When TmFe2B2 (space group I4/mmm) is calculated with r²SCAN, the imaginary part of the interband dielectric function at 0.5 eV is 30, the imaginary part of the interband dielectric function at 0.75 eV is 32, the imaginary part of the interband dielectric function at 1 eV is 28, the imaginary part of the interband dielectric function at 1.25 eV is 27, the imaginary part of the interband dielectric function at 1.5 eV is 24 and the imaginary part of the interband dielectric function at 2 eV is 22.
When Pd7Te (space group Fm-3m) is calculated with r²SCAN, the imaginary part of the interband dielectric function at 0.5 eV is 77, the imaginary part of the interband dielectric function at 0.75 eV is 56, the imaginary part of the interband dielectric function at 1 eV is 61, the imaginary part of the interband dielectric function at 1.25 eV is 50, the imaginary part of the interband dielectric function at 1.5 eV is 37 and the imaginary part of the interband dielectric function at 2 eV is 24.
When TiW (space group Fd-3m) is calculated with r²SCAN, the imaginary part of the interband dielectric function at 3 eV is 16 and the imaginary part of the interband dielectric function at 5 eV is 20.
We ran r²SCAN on Cu2Au4Al (space group I4/mmm) and found that its imaginary part of the interband dielectric function at 3 eV is 8.1 and its imaginary part of the interband dielectric function at 5 eV is 5.1.
We ran r²SCAN on NbPtCu4 (space group F-43m) and found that its imaginary part of the interband dielectric function at 0.5 eV is 17, its imaginary part of the interband dielectric function at 0.75 eV is 42, its imaginary part of the interband dielectric function at 1 eV is 55, its imaginary part of the interband dielectric function at 1.25 eV is 35, its imaginary part of the interband dielectric function at 1.5 eV is 37 and its imaginary part of the interband dielectric function at 2 eV is 23.
We ran r²SCAN on Ba4PtZn3 (space group Pmm2) and found that its imaginary part of the interband dielectric function at 3 eV is 6.8 and its imaginary part of the interband dielectric function at 5 eV is 3.8.
We ran r²SCAN on Y2MgNi2 (space group P4/mbm) and found that its imaginary part of the interband dielectric function at 3 eV is 11 and its imaginary part of the interband dielectric function at 5 eV is 3.9.
When Ba2RuIrGa6 (space group Fm-3m) is calculated with r²SCAN, the imaginary part of the interband dielectric function at 3 eV is 18 and the imaginary part of the interband dielectric function at 5 eV is 8.1.
When HfCoAl2 (space group Cmcm) is calculated with r²SCAN, the imaginary part of the interband dielectric function at 3 eV is 11 and the imaginary part of the interband dielectric function at 5 eV is 9.8.
When NiIr3Ge4 (space group Pm) is calculated with r²SCAN, the imaginary part of the interband dielectric function at 0.5 eV is 26, the imaginary part of the interband dielectric function at 0.75 eV is 16, the imaginary part of the interband dielectric function at 1 eV is 17, the imaginary part of the interband dielectric function at 1.25 eV is 19, the imaginary part of the interband dielectric function at 1.5 eV is 21 and the imaginary part of the interband dielectric function at 2 eV is 15.
When Zr2V3Ru (space group R-3m) is calculated with r²SCAN, the imaginary part of the interband dielectric function at 3 eV is 19 and the imaginary part of the interband dielectric function at 5 eV is 11.
We ran r²SCAN on Ca3Au7Ga4 (space group C2/m) and found that its imaginary part of the interband dielectric function at 0.5 eV is 108, its imaginary part of the interband dielectric function at 0.75 eV is 60, its imaginary part of the interband dielectric function at 1 eV is 37, its imaginary part of the interband dielectric function at 1.25 eV is 26, its imaginary part of the interband dielectric function at 1.5 eV is 24 and its imaginary part of the interband dielectric function at 2 eV is 16.
We ran r²SCAN on Ca2Ru3RhSi4 (space group P-4m2) and found that its imaginary part of the interband dielectric function at 0.5 eV is 33, its imaginary part of the interband dielectric function at 0.75 eV is 25, its imaginary part of the interband dielectric function at 1 eV is 25, its imaginary part of the interband dielectric function at 1.25 eV is 26, its imaginary part of the interband dielectric function at 1.5 eV is 20 and its imaginary part of the interband dielectric function at 2 eV is 15.
When Au4In3Si (space group Pmm2) is calculated with r²SCAN, the imaginary part of the interband dielectric function at 0.5 eV is 162, the imaginary part of the interband dielectric function at 0.75 eV is 90, the imaginary part of the interband dielectric function at 1 eV is 53, the imaginary part of the interband dielectric function at 1.25 eV is 46, the imaginary part of the interband dielectric function at 1.5 eV is 36 and the imaginary part of the interband dielectric function at 2 eV is 22.
We ran r²SCAN on La2Pd2Ga (space group C2/m) and found that its imaginary part of the interband dielectric function at 3 eV is 10 and its imaginary part of the interband dielectric function at 5 eV is 7.3.
When Y4Rh7P6 (space group Im-3m) is calculated with r²SCAN, the imaginary part of the interband dielectric function at 3 eV is 9.2 and the imaginary part of the interband dielectric function at 5 eV is 8.6.
When Zr2IrGa2 (space group P4/mnc) is calculated with r²SCAN, the imaginary part of the interband dielectric function at 0.5 eV is 23, the imaginary part of the interband dielectric function at 0.75 eV is 25, the imaginary part of the interband dielectric function at 1 eV is 26, the imaginary part of the interband dielectric function at 1.25 eV is 30, the imaginary part of the interband dielectric function at 1.5 eV is 28 and the imaginary part of the interband dielectric function at 2 eV is 21.
We ran r²SCAN on SrPd2Ga5 (space group Immm) and found that its imaginary part of the interband dielectric function at 0.5 eV is 51, its imaginary part of the interband dielectric function at 0.75 eV is 46, its imaginary part of the interband dielectric function at 1 eV is 44, its imaginary part of the interband dielectric function at 1.25 eV is 41, its imaginary part of the interband dielectric function at 1.5 eV is 36 and its imaginary part of the interband dielectric function at 2 eV is 23.
We ran r²SCAN on Ni6Ga2H (space group Fm-3m) and found that its imaginary part of the interband dielectric function at 0.5 eV is 26, its imaginary part of the interband dielectric function at 0.75 eV is 35, its imaginary part of the interband dielectric function at 1 eV is 70, its imaginary part of the interband dielectric function at 1.25 eV is 80, its imaginary part of the interband dielectric function at 1.5 eV is 49 and its imaginary part of the interband dielectric function at 2 eV is 23.
We ran r²SCAN on Sr3Pd2Pt2Ga4 (space group P-3m1) and found that its imaginary part of the interband dielectric function at 3 eV is 5.4 and its imaginary part of the interband dielectric function at 5 eV is 3.5.
We ran r²SCAN on V2CoIr2CuAl2 (space group P-4m2) and found that its imaginary part of the interband dielectric function at 3 eV is 22 and its imaginary part of the interband dielectric function at 5 eV is 9.6.
We ran r²SCAN on Ru4Al3B2 (space group P4/mmm) and found that its imaginary part of the interband dielectric function at 3 eV is 15 and its imaginary part of the interband dielectric function at 5 eV is 11.
When LaAu3In (space group Cmcm) is calculated with r²SCAN, the imaginary part of the interband dielectric function at 3 eV is 6.8 and the imaginary part of the interband dielectric function at 5 eV is 6.1.
We ran r²SCAN on MnCoB (space group Fmmm) and found that its imaginary part of the interband dielectric function at 3 eV is 16 and its imaginary part of the interband dielectric function at 5 eV is 9.7.